r2SCAN+rVV10 run on TiTe2(0001)/hexagonal MoTe2(0001) (remark: this method failed a lab check: work of separation) finished: work of separation = 0.301 J/m²
HSE06 with r2SCAN's spin-orbit shift run on 1L-ZrSSe/1L-W0.75Mo0.25Se2 finished: calculated lower sheet's gap = 1.74 eV, calculated upper sheet's gap = 1.38 eV
r2SCAN+rVV10 run on hexagonal BN(0001)/HfS2(0001) finished: work of separation = 0.323 J/m², shortest distance across = 3.27 Å, interface dipole = -0.146 eV
r2SCAN+rVV10 with HSE06 band edges run on K2S3(010) with a SrO(100) overlayer finished: valence offset (film less substrate) = -0.745 eV, conduction offset (film less substrate) = 1.66 eV
HSE06 + spin-orbit coupling run on Ge/Al0.5625Ga0.4375As0.875Sb0.125 heterostructure on GaAs(110) (remark: this method failed a lab check: barrier for electrons) finished: electron barrier from the first layer into the second = 0.206 eV
r2SCAN run on orthorhombic RbC9 in No. 67 finished: energy given off on taking up solid Mg = 0.00 eV per Mg atom, mass that the first step takes up as Mg = 0.0 %
r2SCAN run on tetragonal Hf6NiAlSb in No. 108 finished: energy given off on taking up solid Mg = 0.00 eV per Mg atom, mass that the first step takes up as Mg = 0.0 %
r2SCAN+rVV10 with HSE06 band edges run on Tm(10-11) on a Cs2GeF6(110) substrate, lattice match 2 (remark: this method failed a lab check: a barrier's change between two metals on one substrate; 4f levels left out) finished: electron barrier = 0.547 eV, hole barrier = 8.25 eV